Computed values

r2SCAN meta-GGA run on Ta₅Mo₄Co intermetallic in P4/mmm, (110) slab, film 6.8 angstroms in thickness finished: magnetic moment = 0.1 μB/atom
HSE06 hybrid DFT run on Ca₄IrZn intermetallic in C2/c, (001) slab, film 5.5 angstroms in thickness finished: work function = 2.7 eV